Calculated properties

1. β-trisilicon tetranitride, Ge_N center, charge +2, spin 1/2, on the N site with 3 Si at a mean 1.73 Å, about C1 symmetry, nucleus: N with 3 Si at 1.68 to 1.75 Å, 3.02 Å from the atom with the most spin: PBEsol on HSE06 geometries (remark: this charge is never the stable one) isotropic ¹⁴N hyperfine coupling a 15.6 MHz, axial ¹⁴N hyperfine coupling b (A∥ = a + 2b) 4.84 MHz, quadrupole coupling eQVzz/h of ¹⁴N -1.55 MHz, net spin on the atom (in its Voronoi cell) 0.094 electrons
2. sinoite (disilicon dinitride oxide), F_O-H_i complex, charge -1, spin 1/2, about Cs symmetry, nucleus: N with 3 Si at 1.71 to 1.79 Å, 1.79 Å from the atom with the most spin, mean of 2 alike: HSE06 (remark: this charge is never the stable one) isotropic ¹⁴N hyperfine coupling a 20.1 MHz, axial ¹⁴N hyperfine coupling b (A∥ = a + 2b) 1.69 MHz, quadrupole coupling eQVzz/h of ¹⁴N -2.38 MHz, field-gradient asymmetry η 0.22, net spin on the atom (in its Voronoi cell) 0.040 electrons, net s spin on the atom (in its PAW sphere) 0.006 electrons
3. alpha-gallium(III) nitride, Ti_i center, charge +2, spin 1, about C3v symmetry, nucleus: N with 4 Ga at 1.98 to 2.02 Å and 1 Ti at 2.34 Å, 2.34 Å from the atom with the most spin, mean of 3 alike: PBEsol on HSE06 geometries isotropic ¹⁴N hyperfine coupling a 4.17 MHz, axial ¹⁴N hyperfine coupling b (A∥ = a + 2b) 0.93 MHz, quadrupole coupling eQVzz/h of ¹⁴N 0.53 MHz, net spin on the atom (in its Voronoi cell) 0.050 electrons
4. w-aluminium nitride, Si_N center, charge +1, spin 1, about Cs symmetry, nucleus: N with 4 Al at 1.86 to 1.89 Å, 3.05 Å from the atom with the most spin: HSE06 isotropic ¹⁴N hyperfine coupling a 4.34 MHz, axial ¹⁴N hyperfine coupling b (A∥ = a + 2b) 1.40 MHz, net spin on the atom (in its Voronoi cell) 0.051 electrons, net s spin on the atom (in its PAW sphere) 0.004 electrons, net p spin on the atom (in its PAW sphere) 0.035 electrons